[r2SCAN meta-GGA] hexagonal Fr2ThF6 [P-62m, hexagonal]: energy above the hull (EAH) = 0.0 meV/atom, ρ_calc = 7.21 g cm⁻³, E_form (SOC) = -3.817 eV per atom